crystal & system & functional & remark & result \\
\hline
the gas-phase dissociative ionization e⁻ + SnH2Me2 → SnH2Me + CH3⁺ + 2 e⁻ & - & CCSD(T)//ωB97X-D3(BJ) & not checked against measurements & thermochemical onset at 0 K 12.77 eV \\
amorphous In-Ga-Zn oxide (In:Ga:Zn = 2:1:1) & In atom (neighbours O at 2.08, 2.12, 2.12, 2.18 and 2.26 Å; nearest metal In at 3.17 Å; 6.64 Å from the defect) at an O vacancy holding one H (charge 0; as H on metal; the missing O was bonded to 3 In and 1 Ga; nearest metals In at 1.8 Å, In at 2.4 Å, Ga at 2.5 Å, In at 3.5 Å and In at 3.6 Å) & r2SCAN meta-GGA & not checked against measurements; a learned potential made the glass; this method's Ga and In couplings were 30 to 70% too small in two measured radicals; the isotropic part lacks core polarization; this form is never the stable one in HSE06 & isotropic hyperfine constant A$_{iso}$ of ¹¹⁵In 126 MHz; ¹¹⁵In A-tensor principal value (smallest by absolute value) 123 MHz; intermediate-magnitude principal value of the ¹¹⁵In hyperfine tensor 123 MHz; ¹¹⁵In hyperfine coupling tensor principal component (largest in magnitude) 131 MHz \\
OH-terminated m-HfO$_{2}$($\bar{1}$11) (terminal OH: 2.3 nm⁻², bridging OH: 2.3 nm⁻²) & C atom (in C2H7N, which has no bond to the surface; bonded to 3 H and N; one of 2 alike) of reacted Hf(NMe2)4 (split into C6H18HfN3 (on Hf and O) and C2H7N (with H from the slab, with no bond to the surface)), θ = 0.76 nm⁻² & r²SCAN ΔSCF on r²SCAN+rVV10 geometries & not checked against measurements; other products may be lower & C 1s binding energy shift relative to C bonded to 3 H and one N in gas-phase TDMAH -0.07 eV; initial-state term of ΔE$_{B}$(C 1s), referenced to C coordinated to 3 H and N in the free Hf(NMe₂)₄ molecule 0.66 eV; final-state (FS) term of the C 1s CLS vs. C coordinated by 3 H and N in a free TDMAH molecule -0.73 eV \\
perovskite compound KNbO$_{3}$ & P4mm film in (001) orientation, strained -2% along both in-plane directions, a ≤ b in the pseudocubic basis & DFT (PBEsol) & not checked against measurements & mean Nb polar displacement ⟨u$_{a}$⟩ 0.000 Å; mean Nb polar displacement along the b axis 0.000 Å; mean Nb polar displacement along the c axis 0.206 Å \\
hydroxylated m-ZrO$_{2}$($\bar{1}$11) with 4.5 bridging OH/nm² & tetrakis(dimethylamido)hafnium adsorbed on a full inhibitor layer of (dimethylamino)trimethylsilane (bound by SiMe3(NMe2) + H* → SiC3H9* + C2H7N; 3.0 per nm²), surface cell area 1.33 nm², p = 10 Pa & transition-state theory on rev-vdW-DF2//r²SCAN+rVV10 & not checked against measurements; with estimated vibrations & log10 θ$_{eq}$ of the intact molecule at 250 °C, neglecting reactions -10.1 \\
polar orthorhombic (Pca21) HfO$_{2}$ with Zr on 50% of the cation sites & relaxed lattice parameters and positions (zero stress), one Hf$_{16}$Zr$_{16}$O$_{64}$ SQS, no configurational averaging & r²SCAN+rVV10 & - & ECN of Zr 6.8; mean bond distance of Zr to its bonded neighbours 2.145 Å; ECN of Hf 6.8; mean bond distance of Hf to its bonded neighbours 2.134 Å; ECN of O 3.4; mean bond distance of O to its bonded neighbours 2.138 Å \\
Al on Cu's site in amorphous Cu50Zr50 & mean over sites & r2SCAN meta-GGA & not checked against measurements; a learned potential made the glass & substitution energy with bulk Al and bulk Cu as reference states -0.46 eV \\
clean TiN(100) surface & reaction SiMe2(tBu)(NMe2) → SiMe2(tBu)* + NMe2* (SiMe2(tBu)(NMe2) = (tert-butyl)(dimethylamino)dimethylsilane), in-plane cell area 1.16 nm² & r²SCAN+rVV10 & not checked against measurements & final-state energy with products adsorbed, relative to reactants at infinite separation -0.61 eV \\